We ran r²SCAN+rVV10 on a neutral In atom on Ga's site in clean GaN(10-10) (ε∥ = −3.0%) (slab model with a 1.24 nm² lateral cell) and found that its mean length of the In atom's bonds to the host (in the top atomic layer) is 2.08 Å, its mean length of the In atom's bonds to the host (in the second atomic layer) is 2.10 Å, its mean length of the In atom's bonds to the host (in the third atomic layer) is 2.10 Å, its mean length of the In atom's bonds to the host (in the fourth atomic layer) is 2.09 Å and its mean length of the In atom's bonds to the host (in the sixth atomic layer) is 2.08 Å. We ran r²SCAN+rVV10 on the reaction In (adatom) + Si (top layer) → In (top layer) + Si (adatom) (incorporation of an adatom) on clean Si(001)-2×1 (2.36 nm² cell) (remark: includes a change in the dimers' buckling and spins) and found that its mean length of the In atom's bonds to the host (in the top layer) is 2.57 Å.